Computed values

Calculations on the dissociation of adsorbed PF into adsorbed F and P on Ru(0001) with rev-vdW-DF2 (remark: not checked against measurements) yield a reaction energy E$_{rxn}$, non-interacting separate adsorbates of 0.04 eV.
Calculations on gadolinium-doped wurtzite Al$_{0.67}$Sc$_{0.33}$N (4.17% of cation sites) (single-domain, fully relaxed Al$_{30}$Sc$_{16}$Gd$_2$N$_{48}$ supercell, one special quasi-random structure) with r2SCAN+rVV10 yield a clamped-ion piezoelectric constant e33 of -0.51 C m⁻², an internal-relaxation part of the piezoelectric stress coefficient e33 of 3.09 C m⁻² and a C33 (clamped-ion) of 354 GPa.
With optB88-vdW//r2SCAN+rVV10, we obtain for MoCl5 adsorbed on a full inhibitor layer of butylamine (bound by BuNH2 → C4H10N* + ½ H2; 6.1 per nm²) on bare W(110) surface (simulation cell cross-section 1.48 nm²) (remark: not checked against measurements; the adsorbed precursor is ionized, so this holds only at about one per cell) an E$_{ads}$ of the molecule (negative = bound) of -1.54 eV.
With r2SCAN + Landauer transport, we obtain for Ru at the Σ11 (113)[1$\bar{1}$0] symmetric tilt grain boundary in fcc Rh (Rh-site substitution, solute areal density 8.35 nm⁻²) (remark: this method missed its lab check on pure metals' clean boundaries; the solute hardly binds there; the solute's site lies off the boundary plane; may not be converged) a change in specific resistance relative to the clean grain boundary of 0.088 fΩ m², an area-normalized resistance of 0.282 fΩ m², a mean electron reflectivity of 39.9 % and a G/A (Landauer) of 1.417 ×10¹⁵ S/m².
Calculations on Si on Ga's site with added H (charge +2; 2.2 Å into the amorphous InGaZnO4 from the interface; nearest its centre are O at 1.1 Å, Zn at 1.9 Å and O at 1.9 Å) in a stack of amorphous Al$_2$O$_3$ on an amorphous InGaZnO$_4$ substrate with PBEsol on HSE06 geometries (remark: atoms' shifts narrowly missed their lab check; one small model of the interface; includes a wider rearrangement of the stack) yield an initial-state O 1s XPS shift produced by the defect at a single atomic site 1.1 Å from its center of 0.91 eV, an initial-state Zn 2p XPS shift produced by the defect at a single atomic site 1.9 Å from its center of 0.38 eV, an initial-state contribution to the defect-induced O 1s binding-energy shift ΔE$_B$ of an individual atom 1.9 Å from the defect center (algebraically lower of 2 distinct shifts at that distance) of 0.19 eV, an initial-state O 1s BE shift due to the defect for the atom with the higher of 2 distinct values 1.9 Å from its center of 1.20 eV, an initial-state Ga 2p XPS shift produced by the defect at a single atomic site 2.0 Å from its center of 0.61 eV and an initial-state O 1s XPS shift produced by the defect at a single atomic site 2.8 Å from its center of 0.82 eV.
With transition-state theory on r2SCAN+rVV10, we obtain for the reaction [C6H6N]* + Mo(MeCp)(CO)2(NO) → [C6H6N]Mo(MeCp)(CO)(NO)* + CO (Mo(MeCp)(CO)2(NO) = dicarbonyl(methylcyclopentadienyl)(nitrosyl)molybdenum) at a full inhibitor layer of aniline (bound by aniline + OH* → C6H6N* + H2O; 4.5 per nm²) on a-Al$_2$O$_3$ with an OH site density of 7.2 sites/nm² (cell footprint 1.11 nm², gas pressure set to 10 Pa) (remark: not checked against measurements; from a constrained structure, not a true saddle; one patch of a glass that a learned potential made; the slab has a lower form; with estimated vibrations) an Arrhenius activation energy of the surface reaction starting from the adsorbed state at 250 °C of 4.76 eV, a base-10 logarithm of the Arrhenius A factor for reaction from the adsorbed precursor state in s⁻¹ at 250 °C of 11.3, a log10 of the forward rate constant from the adsorbed state (s⁻¹) at 250 °C of -34.5 and a log10 of the reactive sticking coefficient at 250 °C of -47.8.
With LAK on r2SCAN geometries, we obtain for an O atom (neighbours Zn at 1.96 Å (which has 4 O), Zn at 2.06 Å (4 O), In at 2.10 Å (6 O), In at 2.21 Å (7 O); H at 2.28 Å; 2.28 Å from the defect) at interstitial H (charge 0; as H on metal; nearest metals Zn at 1.7 Å, Zn at 2.0 Å, In at 2.9 Å, In at 3.0 Å and In at 3.2 Å) in amorphous phase of In-Ga-Zn-O with 3:1:1 cation stoichiometry (remark: a learned potential made the glass; the structure isn't a minimum in HSE06; this form is never the stable one in HSE06) an A$_{iso}$(¹⁷O) of -33.3 MHz, a principal ¹⁷O HFCC (smallest in magnitude) of -19.2 MHz, a principal value of A(¹⁷O) with the second-largest magnitude of -19.5 MHz and a ¹⁷O HFC tensor principal value of greatest magnitude of -61.3 MHz.
Calculations on the (11-27)[1-100] symmetric tilt grain boundary in hcp Hf with LAK + Landauer transport (remark: the same calculation in r2SCAN missed its lab check; may depend on the cell's size) yield an area-normalized resistance of 2.04 fΩ m², a mean electron reflectivity of 52.9 % and a G/A (Landauer) of 0.2587 ×10¹⁵ S/m².
Calculations on gaseous Sb(NHtBu)3 with PBE0-D3(BJ) yield a min. d(Sb-N) (central atom–ligand) of 2.010 angstrom, a maximum centre–ligand Sb–N bond distance of 2.051 angstrom, an IAO partial charge of the central Sb atom of 1.10 e and a q$_{Bader}$(Sb), central atom of 1.61 e.
Calculations on F–H bond scission in adsorbed HF on Ir(211) with a F precoverage of 14.6 × 10^14 cm⁻² (cell cross-section 1.09 nm^2) with harmonic transition-state theory on RPBE//rev-vdW-DF2 (remark: the layer rearranges into a higher form than its reference, and a lower one may exist; the layer has a lower arrangement that the search missed; only an estimate, as no saddle converged) yield a log10 k$_b$ (s⁻¹ per site, unit coverages) at 300 °C of 9.2.
Calculations on Ia-3 In$_2$O$_3$ containing 1.9×10²¹ Sn atoms/cm³ in place of 6.25% of the In atoms (neutral dopant in a periodic supercell, site coordinated by 6 O, undoped r2SCAN lattice parameters, site symmetry -3, without SOC) with TASK on r2SCAN geometries (remark: not checked against measurements; another form is close in energy, and other methods may prefer it) yield a free-electron density normalized to the dopant density (n/N$_{dop}$) of 1.
Calculations on a Ru interstitial defect in ZnSe with r2SCAN with HSE06 band edges (remark: a lower state may be missing) yield a ZPL (h⁺ capture at q = 0) of 1.50 eV, a reorganization energy for hole capture by the q = 0 defect of 0.43 eV, a mean energy of the phonons coupled to hole capture by a centre of charge 0 of 19 meV, a lower bound on the electron–phonon coupling strength (Huang–Rhys S) for hole capture at defect charge 0 of 23.0, a classical NMP hole-capture barrier (initial charge state 0) of 0.66 eV and a free-to-bound emission linewidth at 300 K (hole capture in charge state 0) of 0.36 eV.
With ωB97M-V//r2SCAN+rVV10, we obtain for the reaction Al(CH3)2* + F* → Al vacancy + AlF(CH3)2(g) at a top Al atom (originally bonded to 5 F) on alpha-AlF$_3$(11$\bar{2}$0) (1.39 nm^2 surface supercell) (remark: not checked against measurements; a state may be metastable) an energy change on desorption of the etch product of 2.60 eV.
Calculations on intergranular diffusion of Se along the Σ9 (221)[1$\bar{1}$0] symmetric tilt boundary in fcc Ag with DFT (r2SCAN) (remark: this method missed its lab check) yield an energy of substitutional Se relative to the lowest-energy Se configuration there of 0.00 eV, a ΔE(Se_Ag–V_Ag) vs. the lowest-energy Se configuration there of 0.34 eV and an interstitial or interstitialcy Se defect energy, with the most stable Se state there as zero of 0.58 eV.
With harmonic transition-state theory on optB88-vdW//rev-vdW-DF2, we obtain for the reaction Ir(EtCp)(cod)* → Ir(EtCp)* + cod* on Al/Ir-terminated IrAl(110) (cod: 1,5-cyclooctadiene) (remark: the same calculation in rev-vdW-DF2 missed its lab check on barriers; the path may rise further; only an estimate, as no saddle converged) a log10 k$_f$(200 °C) in s⁻¹ of -1.1, a log10 k$_f$(300 °C) in s⁻¹ of 1.2, a log10 k$_f$(400 °C) in s⁻¹ of 2.8, a log10 k$_b$ (s⁻¹ per site, unit coverages) at 300 °C of -12.3 and a log10 of the fraction of gas-phase collisions with the surface that lead to reaction at 300 °C of -7.0.
Calculations on a free-standing (0001) film of 10 cation layers cut from wurtzite (P63mc) AlN (2×2 cell, with 3 × (OH⁻ added on the positive face and H⁺ added on the negative face) per 33 Å² cell) with one-shot HSE06 on r2SCAN+rVV10 orbitals and geometries (remark: this method missed its lab check; sensitive to the arrangement of H; the k-mesh can miss a band edge) yield an ionization energy from the bulk VBM at the positive polar surface of 7.00 eV and a bulk-based ionization potential (IP) of the negative polar face of 4.25 eV.